Computed values

Crystal; Space group; System; Method; Remark; Harmonic average of the effective mass of holes over crystal directions [m₀]
ordered Sn0.5Si0.5O2; F-43m, #216; -; LAK; doubtful; 2.527
Sn4HfS9Se; Cm, #8; isolated sheet, 2 layers; rVV10; -; 0.305